Simulation summary

- FeSc2PuO8 (#65): r²SCAN+U Fe-site μ_spin magnitude (incl. SOC) 3.93 Bohr magnetons, Pu-site μ_spin magnitude (incl. SOC) 1.19 Bohr magnetons